First-principles data

We ran transition-state theory on rev-vdW-DF2//r2SCAN+rVV10 on the reaction Ru(dmbd)(CO)3 → Ru(dmbd)(CO)2* + CO (Ru(dmbd)(CO)3 = tricarbonyl(2,3-dimethylbutadiene)ruthenium) at a full inhibitor layer of acetic acid (bound by AcOH + OH* → C2H3O2* + H2O; 0.7 per nm²) on methylated a-SiO<sub>2</sub> (SiOCH model) with 2.8 Si-CH<sub>3</sub> and 1.4 OH per nm² (1.45 nm² supercell, gas pressure 10 Pa) (remark: not checked against measurements; an unconfirmed saddle; one patch of a glass that a learned potential made; the slab may have a lower form; with estimated vibrations) and found that its log10 of the net rate per site in s⁻¹, ignoring competing reactions (150 °C) is -16.0, its log10 of the net rate per site in s⁻¹, ignoring competing reactions (250 °C) is -13.2 and its log10 of the net rate per site in s⁻¹, ignoring competing reactions (350 °C) is -11.4.
When the reaction AcOH* → AcOH at a full inhibitor layer of acetic acid (bound by AcOH + OH* → C2H3O2* + H2O; 3.9 per nm²) on amorphous Ta2O5 with 4.7 OH per nm² (1.27 nm² cell) is calculated with transition-state theory on HSE06-D3(BJ)//r2SCAN+rVV10 (remark: r2SCAN+rVV10 missed its lab check on layers' densities and losses; an unconfirmed saddle; one patch of a glass that a learned potential made; the loss may only thin the layer; the saddle may be that of another motion; the slab has a lower form; with estimated vibrations), the log10 of the net rate per site in s⁻¹, ignoring competing reactions (150 °C) is 1.8, the log10 of the net rate per site in s⁻¹, ignoring competing reactions (250 °C) is 4.0, the log10 of the net rate per site in s⁻¹, ignoring competing reactions (350 °C) is 5.5 and the log10 of the net rate per site in s⁻¹, ignoring competing reactions (450 °C) is 6.6.
When the reaction butanal → butanal* (bound by its C and its O) on amorphous Al2O3 with 7.2 OH per nm² (1.11 nm² cell, gas at 10 Pa) is calculated with transition-state theory on HSE06-D3(BJ)//r2SCAN+rVV10 (remark: r2SCAN+rVV10 missed its lab check on sticking probabilities; includes a surface proton's move; one patch of a glass that a learned potential made; the product can fall back, so it assumes a further step that takes 1 s; the product is barely a minimum; the slab has a lower form; with estimated vibrations), the log10 of the net rate per site in s⁻¹, ignoring competing reactions (150 °C) is -8.8, the log10 of the net rate per site in s⁻¹, ignoring competing reactions (250 °C) is -9.9, the log10 of the net rate per site in s⁻¹, ignoring competing reactions (350 °C) is -10.7 and the log10 of the net rate per site in s⁻¹, ignoring competing reactions (450 °C) is -11.3.
We ran transition-state theory on r2SCAN+rVV10 on the reaction N-H* + IiPr → N* and (IiPr·H)* (IiPr = 1,3-diisopropylimidazol-2-ylidene) on a-Si<sub>3</sub>N<sub>4</sub> slab terminated by NH<sub>2</sub> (4.3 nm⁻²) and NH (4.3 nm⁻²) (2.33 nm² supercell, gas pressure 10 Pa) (remark: this method missed its lab check on sticking probabilities; its edge-sharing tetrahedra may be unusually reactive; one patch of a glass that a learned potential made; the product can fall back, so it assumes a further step that takes 1 s; the slab has a lower form) and found that its log10 of the net rate per site in s⁻¹, ignoring competing reactions (150 °C) is -5.7, its log10 of the net rate per site in s⁻¹, ignoring competing reactions (250 °C) is -7.3, its log10 of the net rate per site in s⁻¹, ignoring competing reactions (350 °C) is -8.4 and its log10 of the net rate per site in s⁻¹, ignoring competing reactions (450 °C) is -9.1.
We ran transition-state theory on optB88-vdW//r2SCAN+rVV10 on the reaction [CH3S]* + Ru(tmm)(CO)3 → [CH3S]Ru(tmm)(CO)2* + CO (Ru(tmm)(CO)3 = tricarbonyl(trimethylenemethane)ruthenium) at a full inhibitor layer of methanethiol (bound by MeSH → CH3S* + ½ H2; 6.1 per nm²) on bare Cu(111) (1.48 nm² cell, gas at 10 Pa) (remark: not checked against measurements; an unconfirmed saddle; with estimated vibrations) and found that its log10 of the net rate per site in s⁻¹, ignoring competing reactions (150 °C) is -15.8, its log10 of the net rate per site in s⁻¹, ignoring competing reactions (250 °C) is -12.9 and its log10 of the net rate per site in s⁻¹, ignoring competing reactions (350 °C) is -10.9.
When the reaction O-H* + MoCl5 → O-MoCl4* + HCl at a full inhibitor layer of butanethiol (bound by BuSH + OH* → C4H9S* + H2O; 3.3 per nm²), less one molecule per cell, on a-HfO<sub>2</sub> with an OH site density of 6.7 sites/nm² (1.19 nm² supercell, gas pressure 10 Pa) is calculated with transition-state theory on HSE06-D3(BJ)//r2SCAN+rVV10 (remark: not checked against measurements; one patch of a glass that a learned potential made; with estimated vibrations), the log10 of the net rate per site in s⁻¹, ignoring competing reactions (250 °C) is 4.1, the log10 of the net rate per site in s⁻¹, ignoring competing reactions (400 °C) is 4.1 and the log10 of the net rate per site in s⁻¹, ignoring competing reactions (550 °C) is 4.0.
We ran transition-state theory on optB88-vdW//r2SCAN+rVV10 on the reaction MoCp2H2 → MoH(C5H5)2* + H* (opening one of the surface's Si-Si bonds; MoCp2H2 = bis(cyclopentadienyl)dihydridomolybdenum) on silicon (100) surface, 2×1 dimer reconstruction, with one hydrogen atom on each dimer atom (1.18 nm² supercell, gas pressure 10 Pa) (remark: r2SCAN+rVV10 missed its lab check on sticking probabilities; the product can fall back, so it assumes a further step that takes 1 s) and found that its log10 of the net rate per site in s⁻¹, ignoring competing reactions (150 °C) is -11.3, its log10 of the net rate per site in s⁻¹, ignoring competing reactions (250 °C) is -9.4, its log10 of the net rate per site in s⁻¹, ignoring competing reactions (350 °C) is -9.1 and its log10 of the net rate per site in s⁻¹, ignoring competing reactions (450 °C) is -9.7.
When the reaction [C5H7O2]* + Ru(tmm)(CO)3 → [C5H7O2]Ru(tmm)(CO)2* + CO (Ru(tmm)(CO)3 = tricarbonyl(trimethylenemethane)ruthenium) at a full inhibitor layer of acetylacetone (enol) (bound by Hacac → C5H7O2* + ½ H2; 2.7 per nm²) on Co(0001) (clean surface) (1.47 nm² supercell, gas pressure 10 Pa) is calculated with transition-state theory on optB88-vdW//r2SCAN+rVV10 (remark: not checked against measurements; an unconfirmed saddle; the separated products may be too high; with estimated vibrations), the log10 of the net rate per site in s⁻¹, ignoring competing reactions (150 °C) is -15.7, the log10 of the net rate per site in s⁻¹, ignoring competing reactions (250 °C) is -12.9 and the log10 of the net rate per site in s⁻¹, ignoring competing reactions (350 °C) is -11.0.
We ran transition-state theory on r2SCAN+rVV10 on the reaction RuO4 → RuO3* + O* at a full inhibitor layer of pyrrole (bound by pyrrole → C4H4N* + ½ H2; 3.9 per nm²), less one molecule per cell, on TiN (100), bare (1.78 nm² supercell, gas pressure 10 Pa) (remark: not checked against measurements; an unconfirmed saddle; other bonds change too; the inhibitors move aside, over an unknown barrier; with estimated vibrations) and found that its log10 of the net rate per site in s⁻¹, ignoring competing reactions (150 °C) is 4.3, its log10 of the net rate per site in s⁻¹, ignoring competing reactions (250 °C) is 4.3 and its log10 of the net rate per site in s⁻¹, ignoring competing reactions (350 °C) is 4.2.
We ran transition-state theory on HSE06-D3(BJ)//r2SCAN+rVV10 on the reaction butanal → C4H7O* + H* (by C-H scission) on amorphous WO<sub>3</sub> slab with a surface OH density of 4.1 per nm², modeling the native oxide on tungsten (1.46 nm² supercell, gas pressure 10 Pa) (remark: r2SCAN+rVV10 missed its lab check on sticking probabilities; a higher saddle may lie on the way; an unconfirmed saddle; its electronic state is in doubt; one patch of a glass that a learned potential made; the product can fall back, so it assumes a further step that takes 1 s; with estimated vibrations) and found that its log10 of the net rate per site in s⁻¹, ignoring competing reactions (150 °C) is -19.2, its log10 of the net rate per site in s⁻¹, ignoring competing reactions (250 °C) is -15.8, its log10 of the net rate per site in s⁻¹, ignoring competing reactions (350 °C) is -13.5 and its log10 of the net rate per site in s⁻¹, ignoring competing reactions (450 °C) is -11.9.
When the reaction [C2H5O]* + Ru(dmbd)(CO)3 → [C2H5O]Ru(dmbd)(CO)2* + CO (Ru(dmbd)(CO)3 = tricarbonyl(2,3-dimethylbutadiene)ruthenium) at a full inhibitor layer of ethanol (bound by EtOH → C2H5O* + ½ H2; 5.7 per nm²) on Ru(0001) (clean surface) (1.57 nm² supercell, gas pressure 10 Pa) is calculated with transition-state theory on r2SCAN+rVV10 (remark: not checked against measurements; a spectator ligand has slipped on or left its metal; an unconfirmed saddle; other bonds change too; the separated products may be too high; with estimated vibrations), the log10 of the net rate per site in s⁻¹, ignoring competing reactions (150 °C) is -20.4, the log10 of the net rate per site in s⁻¹, ignoring competing reactions (250 °C) is -17.0 and the log10 of the net rate per site in s⁻¹, ignoring competing reactions (350 °C) is -14.7.
When the reaction [S]* + Hf(OiPr)4 → OiPr* + [S]Hf(OiPr)3* (Hf(OiPr)4 = tetraisopropoxohafnium) at a full inhibitor layer of butanethiol (bound by BuSH → C4H9* + S* + ½ H2; 2.7 per nm²) on bare W(110) (1.48 nm² cell, gas at 10 Pa) is calculated with transition-state theory on rev-vdW-DF2//r2SCAN+rVV10 (remark: not checked against measurements; an unconfirmed saddle; its electronic state is in doubt; the product can fall back, so it assumes a further step that takes 1 s; with estimated vibrations), the log10 of the net rate per site in s⁻¹, ignoring competing reactions (150 °C) is -21.0, the log10 of the net rate per site in s⁻¹, ignoring competing reactions (250 °C) is -20.6 and the log10 of the net rate per site in s⁻¹, ignoring competing reactions (350 °C) is -20.3.
When the reaction Ge-H* + SiH3Me → Ge-SiH2Me* + H2 (SiH3Me = methylsilane) on Si<sub>0.5</sub>Ge<sub>0.5</sub>(100)-(2×1) slab with one H adsorbed on each atom of the surface dimers (1.22 nm² supercell, gas pressure 10 Pa) is calculated with transition-state theory on rev-vdW-DF2//r2SCAN+rVV10 (remark: this method missed its lab check on sticking probabilities; one random arrangement of the alloy), the log10 of the net rate per site in s⁻¹, ignoring competing reactions (150 °C) is -16.8, the log10 of the net rate per site in s⁻¹, ignoring competing reactions (250 °C) is -13.2, the log10 of the net rate per site in s⁻¹, ignoring competing reactions (350 °C) is -10.8 and the log10 of the net rate per site in s⁻¹, ignoring competing reactions (450 °C) is -9.0.
We ran transition-state theory on r2SCAN+rVV10 on the reaction MoCl5 → MoCl4* + Cl* at a full inhibitor layer of HCOOH (bound by HCOOH → CHO2* + ½ H2; 7.2 per nm²) on Mo(110) (clean surface) (1.54 nm² supercell, gas pressure 10 Pa) (remark: not checked against measurements; each molecule is taken to wait as the bound ion; the adsorbed precursor is ionized, so this holds only at about one per cell; the inhibitors move aside, over an unknown barrier; the product can fall back, so it assumes a further step that takes 1 s; with estimated vibrations) and found that its log10 of the net rate per site in s⁻¹, ignoring competing reactions (250 °C) is -19.2, its log10 of the net rate per site in s⁻¹, ignoring competing reactions (400 °C) is -15.7 and its log10 of the net rate per site in s⁻¹, ignoring competing reactions (550 °C) is -15.3.
We ran transition-state theory on HSE06-D3(BJ)//r2SCAN+rVV10 on the reaction O-H* + Hf(NMe2)4 → O-Hf(NMe2)3* + HNMe2 (Hf(NMe2)4 = tetrakis(dimethylamido)hafnium) at a full inhibitor layer of acetylacetone (enol) (bound by Hacac + OH* → C5H7O2* + H2O; 2.8 per nm²) on Cu<sub>2</sub>O(100) with 5.6 bridging OH per 100 Å² (model for the native oxide on copper) (1.43 nm² supercell, gas pressure 10 Pa) (remark: not checked against measurements; with estimated vibrations) and found that its log10 of the net rate per site in s⁻¹, ignoring competing reactions (150 °C) is -28.4, its log10 of the net rate per site in s⁻¹, ignoring competing reactions (250 °C) is -24.0 and its log10 of the net rate per site in s⁻¹, ignoring competing reactions (350 °C) is -21.0.
We ran transition-state theory on r2SCAN+rVV10 on the reaction O-H* + Ru(tmm)(CO)3 → O-Ru(CO)3(tmm·H)* (Ru(tmm)(CO)3 = tricarbonyl(trimethylenemethane)ruthenium) at a full inhibitor layer of aniline (bound by aniline + OH* → C6H6N* + H2O; 2.3 per nm²), less one molecule per cell, on hydroxylated monoclinic ZrO2(-111), with 4.5 bridging OH per nm² (1.33 nm² cell, gas at 10 Pa) (remark: not checked against measurements; other bonds change too; the product can fall back, so it assumes a further step that takes 1 s; with estimated vibrations) and found that its log10 of the net rate per site in s⁻¹, ignoring competing reactions (150 °C) is -11.3, its log10 of the net rate per site in s⁻¹, ignoring competing reactions (250 °C) is -11.7 and its log10 of the net rate per site in s⁻¹, ignoring competing reactions (350 °C) is -12.0.
We ran transition-state theory on optB88-vdW//r2SCAN+rVV10 on the reaction N-H* + Hf(NEtMe)4 → N-Hf(NEtMe)3* + HNEtMe (Hf(NEtMe)4 = tetrakis(ethylmethylamido)hafnium) on amorphous Si<sub>2</sub>N<sub>2</sub>O (1.7 NH<sub>2</sub>/nm², 3.4 OH/nm², 3.4 NH/nm²) (1.18 nm² supercell, gas pressure 10 Pa) (remark: r2SCAN+rVV10 missed its lab check on sticking probabilities; crowded by its periodic images; its edge-sharing tetrahedra may be unusually reactive; one patch of a glass that a learned potential made; the slab has a lower form; with estimated vibrations) and found that its log10 of the net rate per site in s⁻¹, ignoring competing reactions (150 °C) is 3.2, its log10 of the net rate per site in s⁻¹, ignoring competing reactions (250 °C) is 0.8, its log10 of the net rate per site in s⁻¹, ignoring competing reactions (350 °C) is -0.9 and its log10 of the net rate per site in s⁻¹, ignoring competing reactions (450 °C) is -2.1.
When the reaction OH* + aniline → NHPh* + H2O on amorphous InGaZnO4 with 6.9 OH per nm² (1.16 nm² cell, gas at 10 Pa) is calculated with transition-state theory on r2SCAN+rVV10 (remark: this method missed its lab check on sticking probabilities; one patch of a glass that a learned potential made; other bonds change too; the slab has a lower form), the log10 of the net rate per site in s⁻¹, ignoring competing reactions (150 °C) is -0.1, the log10 of the net rate per site in s⁻¹, ignoring competing reactions (250 °C) is 0.6, the log10 of the net rate per site in s⁻¹, ignoring competing reactions (350 °C) is 0.9 and the log10 of the net rate per site in s⁻¹, ignoring competing reactions (450 °C) is 1.1.